Computed values

Within r²SCAN, orthorhombic B2NbTi [Amm2] is found to have a volume of 11.0 Å³ per atom.
orthorhombic B2CrW [Amm2] was studied in r²SCAN, where its volume equals 9.5 Å³ per atom.
orthorhombic Ag5Mg6Rh [Immm] was studied in r²SCAN, where its volume equals 17.4 Å³ per atom.
Within r²SCAN, tetragonal LaMg6Sn2 [P4/mmm] is found to have a volume of 24.9 Å³ per atom.
Within r2SCAN+rVV10, Cs2TeO4 [Pnma] is found to have a volume of 22.9 Å³ per atom.
orthorhombic Ru2Si [Pnma] was studied in DFT-LDA, where its volume equals 12.6 Å³ per atom.
tetragonal Ge2HfO6 [P42/mnm] was studied in HSE, where its volume equals 10.4 Å³ per atom.
Bi2MgSnO6 [R3] was studied in r²SCAN, where its volume equals 13.3 Å³ per atom.
Within r²SCAN, Hf2TiN2 [R3m] is found to have a volume of 13.0 Å³ per atom.
orthorhombic As2CaMgRa [Cmc21] was studied in r2SCAN+rVV10, where its volume equals 28.9 Å³ per atom.
Within r²SCAN, Fe3GaSi2 [P-3m1] is found to have a volume of 10.6 Å³ per atom.
tetragonal MnO10Pa4 [I4/m] was studied in r2SCAN+U, where its volume equals 13.0 Å³ per atom.